crystal & symmetry & case & functional & result \\
\hline
L12 Pd3Au & - & (1 1 1)-oriented surface, film 9.1 angstroms in thickness & PBEsol & nearest-neighbor distance averaged over all atoms 2.760 Å; separation of the film's two opposite outermost atomic planes 6.910 Å; shortest interatomic distance 2.756 Å \\
NiAl & - & (110) surface slab, roughly 8 Å in thickness, outermost Al sites occupied by Si & PBEsol & nearest-neighbor distance averaged over all atoms 2.410 Å; distance between the outermost atomic planes 5.952 Å; first-neighbor distance from a substitutional site to the film's host atoms 2.383 Å \\
hexagonal WO3 & P6/mmm & (11-20) surface, 4.9 Å film & PBEsol & nearest-neighbor distance averaged over all atoms 1.820 Å; separation of the film's two opposite outermost atomic planes 5.110 Å; shortest interatomic distance 1.742 Å \\
Ti2CN & P4/mmm & (1 1 0)-oriented surface, film 6.4 angstroms in thickness & PBEsol & nearest-neighbor distance averaged over all atoms 2.074 Å; separation of the film's two opposite outermost atomic planes 4.373 Å; shortest interatomic distance 2.004 Å \\
GdScO3 & Pnma & (0 0 1)-oriented surface, film 5.4 angstroms in thickness & PBEsol & nearest-neighbor distance averaged over all atoms 2.061 Å; separation of the film's two opposite outermost atomic planes 4.292 Å; shortest interatomic distance 1.987 Å \\
BiSbSe3 & R3m & sheet, 3 layers & PBE+D3(BJ) & nearest-neighbor distance averaged over all atoms 2.860 Å; distance between the outermost atomic planes 25.87 Å; average spacing between adjacent layers 9.463 Å \\
V2W3 & C2/m & (1 1 0)-oriented surface, film 12.3 angstroms in thickness & PBEsol & nearest-neighbor distance averaged over all atoms 2.552 Å; separation of the film's two opposite outermost atomic planes 11.10 Å; shortest interatomic distance 2.426 Å \\
epsilon-In2S3 & - & (0001)-oriented surface, film 6.0 angstroms in thickness & PBE & nearest-neighbor distance averaged over all atoms 2.472 Å; separation of the film's two opposite outermost atomic planes 3.262 Å; shortest interatomic distance 2.425 Å \\